{"formula": "amorphous In-Ga-Zn oxide (In:Ga:Zn = 1:1:4)", "case": "O atom (bonded to 1 Ga and 2 Zn; 2.59 Å from the defect) at an O vacancy holding one H (charge -1; as H on metal; the missing O was bonded to 1 In and 2 Zn; nearest metals Zn at 1.6 Å, Zn at 1.8 Å, In at 1.8 Å, Zn at 2.8 Å and In at 2.9 Å)", "xc": "HSE06 on r2SCAN geometries", "remark": "such values missed their lab check; a learned potential made the glass; metals trap two of the electrons, and in HSE06 such forms are almost never as stable as charge +1", "electric quadrupole coupling constant C_Q of the O-17 nucleus [MHz]": 4.36}
{"formula": "(0001) surface of β-Si3N4 covered with NH2 (6.0 nm⁻²) and NH (6.0 nm⁻²)", "case": "reaction N-H* + LaCp3 → N-La(C5H5)2* + CpH (first ligand exchange), calculated in a cell of 1.50 square nanometers", "xc": "rev-vdW-DF2//r2SCAN+rVV10", "remark": "r2SCAN+rVV10 missed its lab check on barriers", "E_act (adsorbed reactants → TS) [eV]": 1.54, "transition-state energy relative to the separated reactants [eV]": 0.49, "reverse barrier from the adsorbed products [eV]": 0.21, "overall activation energy (maximum energy increase from any state to any later state, including desorption) [eV]": 1.76}
{"formula": "BN", "sg": "F-43m", "case": "Be on B's site next to Be on B's site, charge -1, spin 1/2, about C2v symmetry, nucleus: B with 4 N at 1.53 to 1.57 Å, 2.95 Å from the atom with the most spin, mean of 4 alike", "xc": "HSE06 hybrid DFT", "remark": "in a test radical the isotropic part was over 25% off the all-electron value", "isotropic ¹¹B hyperfine coupling constant [MHz]": -5.38, "¹¹B anisotropic hyperfine constant b (A∥ = a + 2b) [MHz]": 0.58}
{"formula": "alpha-Al2O3", "sg": "R-3c", "case": "La on Al's site next to interstitial H, in its lowest form at each charge", "xc": "HSE06 hybrid DFT", "remark": "not checked against measurements", "relaxation volume in charge state +1 with the Fermi level at the valence band maximum [Å3]": 20.9, "relaxation volume ΔV_rel of the +1 charge state, Fermi energy at the conduction band edge [Å3]": 29.1, "formation energy shift per percent of tensile biaxial (001) strain, q = +1, at EF = EV [meV/%]": -567, "rate of change of the formation energy with uniaxial-stress tensile strain along [100], q = +1, Fermi energy at the valence band edge, lowest value over orientations [meV/%]": -214, "max. dE_f/dε over orientations (uniaxial stress ∥ [100], tensile ε > 0, q = +1, EF = E_VBM) [meV/%]": -174}
{"formula": "an O vacancy with added 2 F near the interface of amorphous HfO2 on amorphous SiO2", "case": "2.7 Å into the amorphous HfO2 from interface 1", "xc": "r2SCAN meta-GGA", "remark": "one site in one model; one charge is only metastable; the glass itself may hold the carrier; includes a wider rearrangement of the stack; the same calculation in HSE06 missed its lab check", "+1/0 trap level above the valence band edge of amorphous HfO2 [eV]": -0.83}
{"formula": "AlSb (space group F-43m) doped with 5.4×10²⁰ cm⁻³ S occupying 3.12% of the Sb sublattice", "case": "ordered neutral dopants, r2SCAN+rVV10 lattice parameters of the pristine host, spin-orbit coupling neglected", "xc": "LAK on r2SCAN geometries", "remark": "not checked against measurements", "computed intrinsic band gap of the host material [eV]": 1.645}
{"formula": "clean InP(111)A-2×2", "case": "reaction GaCl3(g) → GaCl2* + Cl* (dissociative adsorption; GaCl2 goes to the P atom and Cl to the In atom) at two bonded surface atoms (bare In and bare P), 1.80 nm² cell", "xc": "r2SCAN+rVV10", "net Bader charge of the reacting In atom at the saddle point [e]": 1.03, "net Bader charge of the reacting P atom at the saddle point [e]": -0.89, "net Bader charge of the reacting Ga atom at the saddle point [e]": 1.36, "net Bader charge of the reacting Cl atom at the saddle point [e]": -0.64}
{"formula": "monoclinic ZrO2", "case": "Ta_Zr–Si_Zr complex, charge +1, C1 symmetry, local vibrational mode: the highest of 2, mainly a stretch of O-Si", "xc": "HSE06 at r2SCAN's lattice", "remark": "its lab check passed, but had no case like this", "harmonic vibrational frequency [cm⁻¹]": 941}
{"formula": "amorphous In-Ga oxide (In:Ga = 1:1)", "case": "random O atom, defect-free", "xc": "r2SCAN with half a core hole", "remark": "such values missed their lab check; a learned potential made the glass", "mean of 64 site-resolved O K-edge NEXAFS onsets (threshold of 0.25 Mb, spectra broadened by 1 eV and calibrated to the experimental peak of ZnO) [eV]": 532.03, "photon energy at which the O K-edge absorption cross-section rises to 0.25 Mb (lowest of 64 sites, 1 eV broadening, calibrated on the experimental ZnO peak) [eV]": 530.78, "onset energy E_onset of the O K absorption edge at 0.25 Mb (largest of 64 site values, 1 eV broadening, calibrated against the measured ZnO peak) [eV]": 533.13, "standard deviation (1σ) of the O K-edge absorption onset over 64 sites [eV]": 0.52, "⟨E_onset⟩ of O K-edge XAS over the 15 sites bound to 2 In and 1 Ga (σ = 0.25 Mb, 1 eV smearing, energy scale set by the measured ZnO peak) [eV]": 531.76, "⟨E_onset⟩ of O K-edge XAS over the 12 sites bound to 2 In and 2 Ga (σ = 0.25 Mb, 1 eV smearing, energy scale set by the measured ZnO peak) [eV]": 532.27}
{"formula": "aqueous [Cu(C2H4NO2)(H2O)]", "case": "distorted T-shaped, singlet, ligand bound by 1 O on N and 1 carbonyl O, protonated at amide N; ligand, in any protonation state: acetohydroxamate", "xc": "B3LYP-D4/C-PCM with no outer waters", "distance from the most positive H to its bonded O atom [Å]": 0.972, "zero point energy EZP [kJ mol⁻¹]": 240.9, "coordination number of copper": 3}
{"formula": "α-cristobalite SiO2(101) with a single-silanol density of 4.9 nm⁻²", "case": "band of the torsion of OH bonded to Si (one mode per cell) at the reacting site after the step O-H* + HfCp(NMe2)3 → O-Hf(NMe2)3* + CpH, cell covering 1.6 square nanometres", "xc": "rev-vdW-DF2", "remark": "not checked against measurements; the product may have lower forms", "IR intensity per cell from the dynamic dipole normal to the surface [km/mol]": 16}
{"formula": "wurtzite AlN", "sg": "P6_3mc", "case": "v_N–S_N complex, charge +1, spin 1/2, about C1 symmetry, nucleus: Al with 3 N at 1.87 to 1.91 Å, 3.11 Å from the atom with the most spin", "xc": "HSE06 hybrid DFT", "quadrupole coupling constant CQ(²⁷Al) [MHz]": 8.33, "asymmetry parameter η": 0.46, "site spin magnetisation (Voronoi-cell integration) [electrons]": 0.146, "s-projected spin magnetization within the atom's PAW sphere [electrons]": 0.020, "PAW-sphere p spin population of the atom [electrons]": 0.029, "d-orbital spin population in the atom's PAW sphere [electrons]": 0.005}
{"formula": "Zr adatom on θ-TaN(0001) with 1 ML NH at the next N sites", "xc": "transition-state theory on rev-vdW-DF2", "remark": "the same calculation in r2SCAN+rVV10 missed its lab check on barriers; it has partly or wholly broken a bond of the surface; an idealized termination; the prefactor is assumed, and may be tenfold off", "surface-diffusion hop rate per path, lowest-barrier direction, 25 °C [s⁻¹]": 5.5e-13, "surface-diffusion hop rate per path, lowest-barrier direction, 100 °C [s⁻¹]": 7.5e-08, "surface-diffusion hop rate per path, lowest-barrier direction, 250 °C [s⁻¹]": 0.058, "surface-diffusion hop rate per path, lowest-barrier direction, 400 °C [s⁻¹]": 110}
{"formula": "rutile GeO2 (P42/mnm) with W on 2.08% of the Ge sites (7.5×10²⁰ cm⁻³)", "case": "periodic array of neutral dopants, at the undoped r2SCAN lattice, site symmetry mmm, no spin-orbit coupling", "xc": "r2SCAN meta-GGA", "remark": "not checked against measurements; another form is close in energy, and other methods may prefer it; dopant states pin the Fermi level, so the carrier count is an estimate", "computed mean height above the valence band edge of the majority-spin impurity band in the forbidden gap [eV]": 1.65, "computed E_bottom(in-gap impurity band, majority spin) − EV [eV]": 1.64, "computed energy above Ev of the top of the majority-spin impurity band in the band gap [eV]": 1.65, "occupancy of the majority-spin in-gap impurity band [%]": 100, "W character of the majority-spin in-gap impurity band [%]": 78, "weight on the first coordination shell of W of the majority-spin impurity band (IB) within the bandgap [%]": 6}
{"formula": "amorphous In-Ga-Zn oxide (In:Ga:Zn = 1:3:2)", "case": "O atom (bonded to 2 Ga and 1 Zn; 2.88 Å from the defect) at an O vacancy holding one H (charge -1; as H on metal; the missing O was bonded to 2 Ga and 1 Zn; nearest metals Ga at 1.6 Å, Zn at 1.7 Å, Ga at 1.9 Å, Ga at 2.9 Å and Zn at 3.4 Å)", "xc": "r2SCAN meta-GGA", "remark": "such values missed their lab check; a learned potential made the glass; it may ionize in a larger cell; metals trap two of the electrons, and in HSE06 such forms are almost never as stable as charge +1", "electric quadrupole coupling constant C_Q of the O-17 nucleus [MHz]": 5.86, "electric field gradient asymmetry parameter": 0.54}
{"formula": "fluorine-passivated Si(100)-2×1 surface with a single F on every dimer atom", "case": "C atom (bonded to 3 H and Al; one of 2 alike) of intact adsorbed AlMe2(OiPr), surface coverage 0.85 nm⁻²", "xc": "r2SCAN on r2SCAN+rVV10 geometries", "remark": "at best metastable, as a reacted form is lower", "Bader effective charge of carbon in the ground state [e]": -0.74, "Bader charge on C in the core-hole state, including the charge of the hole [e]": -1.37, "ΔN_Bader of the adsorbate (core-hole state minus ground state, overestimates charge transfer)": 0.09}